N6NbTa5 (space group No. 8), pressure: 10 GPa | SCAN | density of states within about 0.4 eV of the Fermi energy: 0.099 states/eV per atom
SnMoSe4 (space group Pmma), at 2 GPa | optB88-vdW (remark: doubtful) | density of states within about 0.4 eV of the Fermi energy: 0.413 states/eV per atom